compound	space group	theory	density of states within about 0.4 eV of the Fermi energy [states/eV per atom]
Ti-Ta-Ru-Cu compound Ti4TaRu3Cu2	Cm	r2SCAN+SOC	0.619
Mg-Y-Cu compound MgYCu	P-62m	optB88-vdW	0.829